Simulation summary

Q: What does HSE06-D3(BJ)//r2SCAN+rVV10 with a ωB97M-V cluster correction give for the etch step (*O)3Si(OH) + HF(g) → (*O)3SiF + H2O(g) (HF replacing OH) on amorphous SiO2 bearing 2.1 trimethylsiloxy groups and 2.1 OH groups per nm² (initial coordination shell of the reacting Si: 4 O at 1.60, 1.61, 1.62 and 1.65 Å, scissile bond 1.62 Å, supercell area 1.45 nm²) (remark: r2SCAN+rVV10 missed its lab check on barriers; one patch of a glass that a learned potential made; one site of one small amorphous model)?
A: The activation energy from the adsorbed state is 1.20 eV, the transition-state energy minus the sum of the isolated reactant energies is 0.74 eV and the transition-state energy relative to the adsorbed products is 1.37 eV.

Task: estimate the harmonic transition-state theory on r2SCAN+rVV10//rev-vdW-DF2 result for the elementary step Si2H6_ad → 2 SiH3_ad on Rh(111) with a Cl precoverage of 4.0 × 10¹⁴ atoms/cm² (slab cell with a surface area of 1.01 nm²) (remark: the same calculation in rev-vdW-DF2 missed its lab check on clean surfaces' barriers; it may split as it lands; the path may rise further; only an estimate, as no saddle converged; the slab's lower magnetic state isn't used; further bonds break past the saddle).
Answer: lg(k_fwd/s⁻¹) at 200 °C 11.7, lg(k_fwd/s⁻¹) at 300 °C 11.7 and lg(k_fwd/s⁻¹) at 400 °C 11.7

Q: What does r²SCAN give for an extra Sb atom in amorphous Zr61Ni39 (relaxed from the largest voids, mean over sites) (remark: a learned potential made the glass)?
A: The QTAIM charge of Sb at the equilibrium position is -1.47 e, the V_Bader(Sb) at the energy minimum is 28.0 Å^3, the magnetic moment of Sb at rest (not at a saddle point) is 0.0 μ_B and the d_NN of Sb at its relaxed site is 2.70 Å.

Q: What does RPBE//rev-vdW-DF2 give for the reaction Ru(Me-amd)2(CO)2* → Ru(CH3NC(CH3)NCH2)(Me-amd)(CO)2* + H* on Ru(0001) precovered with 10.1 H per nm² (1.59 nm² cell, Me-amd: N,N'-dimethylacetamidinate) (remark: the search may have missed a lower arrangement of the layer; any barrier to entering the layer is left out)?
A: The E_TS − E(gas-phase reactant) is 1.47 eV.

Task: estimate the PBEsol + dilute-defect thermodynamics result for titanium trialuminide (I4/mmm) (tetragonal D0_22, Ti excess of 0.2 at.%) (remark: the same calculation in r2SCAN missed its lab check on diffusion in compounds).
Answer: Q_eff (E_f + E_m) for diffusion via Ti interstitials, ⊥ c, 300 °C 4.29 eV

Task: estimate the ωB97X-D3(BJ) result for gaseous PCl2⁻ (singlet, anion of: phosphorus dichloride).
Answer: harmonic vibrational wavenumber (mode 1 of 3, in increasing order) 177 cm^-1, harmonic vibrational wavenumber (mode 2 of 3, in increasing order) 413 cm^-1 and harmonic vibrational wavenumber (mode 3 of 3, in increasing order) 451 cm^-1

Task: estimate the HISS result for a regular O atom near the interface of amorphous Al2O3 on amorphous InGaZnO4 (1.4 Å into the amorphous Al2O3 from interface 2, total charge +1, reaction: among the atoms of O-H, a step that breaks In-O, In-O, In-O, Zn-O, O-Al, O-H, Al-O and Al-O and forms In-O, In-O, In-O, O-Al, O-Al and O-H) (remark: one path at one site in one model; a more direct path may be much lower; may include a change elsewhere in the stack; the products have a lower arrangement; not checked against measurements).
Answer: reverse reaction barrier 1.19 eV

Task: estimate the LDA result for In and Y co-doped wurtzite AlN (16.7% and 16.7% of cation sites, respectively) (unstressed single-domain crystal, disorder represented by a single Al32In8Y8N48 quasirandom cell) (remark: not checked against measurements).
Answer: elastic constant C11 283 GPa, elastic constant C12 135 GPa, elastic constant C13 118 GPa, elastic constant C33 270 GPa and elastic constant C44 78 GPa

Task: estimate the binary-encounter-Bethe (BEB) theory on Hartree-Fock orbitals with an ωB97M-V threshold result for gaseous WO2(NEtMe)2 (name: bis(ethylmethylamido)dioxotungsten) (remark: not checked against measurements; Hartree-Fock's electronic state may differ from DFT's).
Answer: maximum total electron-impact ionization cross section 25.8 Å² and peak position of the electron-impact ionization cross section 82 eV

Task: estimate the HSE06+rVV10 on r2SCAN+rVV10 geometries result for a lone copper (Cu) atom on free-standing pristine graphene, lattice stretched 4% in both in-plane directions (remark: not checked against measurements).
Answer: ΔE‡ for passage through the sheet, relative to the landing site 7.22 eV

Q: What does ωB97M-V/SMD//B3LYP-D4 give for Ge–Si bond cleavage in Ge(SiH3)(OH)2-SiH3 (a cluster model of SiGe) by F⁻ in aqueous solution (plus 3 explicit H2O, etchant conc. 1 M, proceeding associatively) (remark: this method missed its lab check)?
A: The electronic energy of the post-reactive complex measured from the reactants at infinite separation is -64.9 kJ mol⁻¹.

Task: estimate the r²SCAN result for an O atom (bonded to 4 Zn; 3.56 Å from the defect) at interstitial H (charge +1; as a hydroxyl; nearest metals Zn at 2.3 Å, Zn at 2.4 Å, Zn at 2.5 Å, Zn at 2.6 Å and Zn at 2.7 Å) in a-InZnO (In:Zn = 1:3) (remark: not checked against measurements; a learned potential made the glass; without the cell's charged background, about 0.2 eV higher per unit of positive charge; with the core hole its sign may differ).
Answer: O 1s XPS binding energy shift (initial-state approximation) referenced to the mean of all O sites in the defect-free film 0.34 eV and initial-state O 1s core-level shift (CLS) from the same atom's binding energy in the pristine structure 0.70 eV

Task: estimate the r²SCAN result for a Zn atom (bonded to 4 O; 3.92 Å from the defect) at an O vacancy (charge +2; the missing O was bonded to 1 In and 2 Ga; nearest metals Ga at 2.1 Å, In at 2.4 Å, Ga at 2.5 Å, Ga at 3.2 Å and Ga at 3.4 Å) in non-crystalline In–Ga–Zn oxide with [In]:[Ga]:[Zn] = 1:2:1 (remark: such values missed their lab check; a learned potential made the glass).
Answer: electric quadrupole interaction constant C_Q(⁶⁷Zn) -25.5 MHz and quadrupolar asymmetry 0.84

Q: What does r2SCAN+rVV10//rev-vdW-DF2 give for the reaction SiIN(CH3)2* → N(CH3)2* + SiI* on Si-terminated Mo3Si(110) (remark: not checked against measurements)?
A: The Δ_rE for separately adsorbed species is 0.29 eV.

Task: estimate the B3LYP-D4/C-PCM result for Si–N bond cleavage by F⁻ in the silicon nitride cluster model Si(NHSiH3)(OH)2-NHSiH3 in aqueous solution (plus 3 explicit H2O, etchant conc. 1 M, proceeding associatively) (remark: this method missed its lab check; ωB97M-V's Si-N barriers are far below those from measured etch rates).
Answer: G(top) − G(bottom) at 25 °C for the two points that set the ωB97M-V barrier 78.2 kJ mol⁻¹

Q: What does transition-state theory on optB88-vdW//r2SCAN+rVV10 give for the reaction N-H* + Ru(acac)2(CO)2 → N-Ru(acac)(CO)2* + Hacac (Ru(acac)2(CO)2 = bis(acetylacetonato)dicarbonylruthenium) on AlN(0001) with 0.75 ML NH2 + 0.25 ML NH3 on the surface Al atoms (1.00 nm² surface unit cell, gas-phase pressure of 10 Pa) (remark: r2SCAN+rVV10 missed its lab check on sticking probabilities; a higher saddle may lie on the way; no saddle was found; the polar slab has an unscreened field)?
A: The lg of the reactive collision probability at the surface at 250 °C is -9.9.